Simulation summary

Fe9 Ni1 Pd2 (P4/mmm) | DFT (PBEsol) | DOS within ~0.4 eV of EF: 0.989 states/eV per atom | spin polarisation near the Fermi level: -53.82 % | largest local spin magnetic moment μ_spin: 2.795 Bohr magnetons
Al13 Cd1 Co2 (Amm2), -1% equibiaxial strain in (001) | DFT (PBE) | longest Co–X distance (X = first-shell neighbor): 2.766 Å | ε⊥ (normal to the (001) plane): 1.382 %
C1 N4 Si1 Ta4 W4 (C222) | MACE-MPA-0 (machine-learned potential) (remark: without LO-TO splitting) | highest optical phonon frequency at Γ: 667 cm-1
platinum(IV) selenide, ultrathin sheet, both in-plane lattice constants changed by +0.75% | GFN1-xTB (tight binding) | elastic strain energy: 1.029 meV per atom | mean in-plane 2D stress (positive = tensile): 0.532 N/m
Al3 As1 Ga2 Sb4 (Imm2) | MACE-MPA-0 (machine-learned potential) | ΔEf: -0.20 eV per atom
germanium(II) telluride, ultrathin sheet | WC | lowest optical phonon frequency at Γ (imaginary shown as negative): 45.26 cm-1
S1 Se5 V2 Zr1 (P3m1) | HSE06 hybrid DFT | calculated electronic band gap: 0.00 eV
rock-salt HfC (Fm-3m), -1% biaxial strain in the (110) plane | optB88-vdW | DOS within ~0.2 eV of EF: 0.141 states/eV per atom | elastic strain energy: 4.441 meV per atom | avg. in-plane stress (+ = tension): -5.844 GPa
Ge5SiC2 (R3m), -1% biaxial strain in the (0001) plane | AM05 | DOS within ~0.2 eV of EF: 0.111 states/eV per atom | elastic strain energy: 1.998 meV per atom | avg. in-plane stress (+ = tension): -1.744 GPa
BSbO4 (I41/amd) | DFT (PBEsol) | average electron effective mass: 0.27 m_0
2H-carborundum (P6₃mc), relaxed at 12 GPa from wurtzite | PW91 | calculated electronic band gap: 2.22 eV [experimental value: SiC (2H, P63mc) at ambient pressure: band gap = 3.2 eV]
In2 Ni3 Pd1 (P-6m2) | MACE-MPA-0 (machine-learned potential) | ΔEf: -0.11 eV per atom
As2 Ga2 In2 P1 Sb1 (C2), at 4 GPa | DFT (PBEsol) | atomic volume: 24.6 Å³/atom
Bi2 Pt2 Sr1 Zr1 (R3m), +2.25% equibiaxial strain in (0001) | DFT (PBEsol) | atomic volume: 25.6 Å³/atom
Cr3Hf2ZrN6 (Amm2), at 4 GPa | WC | net magnetic moment μ: 0.65 μB/atom
CdZnSSe (P3m1), on the lattice of HgZnSSe | PET-OMAD-S (machine-learned potential) | lowest optical phonon frequency at Γ (imaginary shown as negative): 28.63 cm-1
Al1 Bi3 Sc2 (P-6m2) | DFT (PBEsol) | DOS within ~0.2 eV of EF: 0.403 states/eV per atom
Na1 Nb1 Se2 (P6₃/mmc), ε_biax = +2.4% in the (0001) plane, all other strains zero | DFT (PBEsol) | calculated electronic band gap: 0.42 eV
Ca2 Sb1 Sn1 (Amm2) | LAK | calculated electronic band gap: 0.00 eV
Al2 B1 N4 Y1 (Pm) | DFT (PBE) | ⟨dNN⟩ (Y site, 4-fold coordination): 2.185 Å
I1 In1 Na1 P1 (R3m) | PET-OMat-S (machine-learned potential) | ΔEf: -0.55 eV per atom
Al1 C4 Cr6 Si1 (P-6m2) | DFT (PBEsol) | net magnetic moment μ: 0.28 μB/atom
Ca3 O4 V1 (Pm-3m) | r2SCAN meta-GGA | bulk modulus B: 130 GPa
tantalum disulphide, ultrathin sheet, both in-plane lattice constants changed by +0.8% | DFT (PBE) | DOS within ~0.2 eV of EF: 0.771 states/eV per atom | elastic strain energy: 1.956 meV per atom | mean in-plane 2D stress (positive = tensile): 1.220 N/m
Cd1 O5 Sn2 (Cmcm), -4.5% equibiaxial strain in (001) | DFT (PBE) | a-axis length: 3.800 Å | b: 10.37 Å | cell parameter along the c axis: 11.34 Å | density ρ: 6.389 g/cc | mean distance to the closest neighbouring atom: 2.028 Å | shortest Cd–neighbor distance in the first coordination shell: 2.137 Å
VO2 (I41/amd) | r2SCAN meta-GGA | net magnetic moment μ: 0.33 μB/atom
Cr2 Ni1 Zn1 (P4/mmm) | r2SCAN meta-GGA (remark: not the ground state) | net magnetic moment μ: 1.82 μB/atom
Li3Mg (Fm-3m) | PET-OMAD-S (machine-learned potential) | G_VRH: 6.86 GPa | aggregate Young's modulus Y (VRH): 18.33 GPa | second-order elastic constant C11: 21.20 GPa | second-order elastic constant C12: 17.32 GPa | second-order elastic constant C44: 14.82 GPa | polycrystalline Poisson's ratio ν (Hill average): 0.336
S1 Te3 Zn4 (Cc), P1-ordered, unlike-pair fraction 42% | PW91 | ΔEf: -0.45 eV per atom
Ag1 Br6 Cs2 Y1 (P4/mmm), P4/mmm-ordered, unlike-pair fraction 33% | DFT (PBEsol) | density ρ: 4.422 g/cc | mean distance to the closest neighbouring atom: 2.916 Å
Se2 Te2 V1 W1 (P-6m2), at the lattice parameters of WMoSe₂Te₂ | DFT-LDA | net magnetic moment μ: 0.14 μB/atom
Al1 As2 B3 N2 (Pmm2) | DFT-LDA (remark: doubtful: it includes the strain energy of another functional's geometry) | ΔEf: -0.07 eV per atom